iron sesquioxide (Fe2O3) [C2], (100) surface
functional: learned potential, on a structure that it relaxed and DFT didn't
MLIP adsorption energy of O (MLIP-relaxed structure, no DFT relaxation): 2.82 eV
ML-potential ΔE_ads(OH) on the ML-relaxed, not DFT-relaxed, structure: 0.57 eV
ML-potential ΔE_ads(OOH) on the ML-relaxed, not DFT-relaxed, structure: 4.00 eV